Calculated properties

Within rev-vdW-DF2, cyclo[CH(SiI)CHCHCHCH] ring on Ni/Si-terminated NiSi(010) with lattice constants b < a < c is found to have a shortest bond from adsorbate Si to surface Si of 2.33 angstrom, a shortest interfacial Si–Ni bond, adsorbate Si to surface Ni of 2.33 angstrom, a shortest interfacial C–Si bond, adsorbate C to surface Si of 1.93 angstrom, a shortest interfacial C–Ni bond, adsorbate C to surface Ni of 2.15 angstrom, a d_I–Si of the adsorbed species of 2.53 angstrom and a d_Si–C of the adsorbed species of 1.97 angstrom.

SiH$_{3}$SiH$_{2}$ on Mo$_{3}$Si(110) with Si termination and an O precoverage of 5.9 per nm² (supercell area of 1.35 nm²) was studied in rev-vdW-DF2 (remark: the layer rearranges into a higher form than its reference, and a lower one may exist; an adsorbate has partly split), where its shortest bond from adsorbate Si to surface Si equals 2.32 angstrom, its shortest interfacial Si–Mo bond, adsorbate Si to surface Mo equals 2.49 angstrom, its shortest interfacial H–Mo bond, adsorbate H to surface Mo equals 1.82 angstrom, its longest intra-adsorbate Si-H bond length equals 1.74 angstrom and its length of the Si–Si bond in the adsorbed state equals 2.67 angstrom.

SiCl on NbSi$_{2}$(10$\bar{1}$2) with Si termination and an N precoverage of 3.9 per nm² (supercell area of 1.53 nm²) was studied in rev-vdW-DF2 (remark: the surface itself rearranges; the layer has a lower arrangement that the search missed; the search may have missed a lower arrangement of the layer), where its shortest bond from adsorbate Si to surface Si equals 2.45 angstrom, its shortest interfacial Si–Nb bond, adsorbate Si to surface Nb equals 2.56 angstrom and its d_Si–Cl of the adsorbed species equals 2.07 angstrom.